{"compound": "Co4Ga3Ti", "space_group": "Pmmm, no. 47", "method": "PBEsol", "E_f [eV per atom]": -0.41}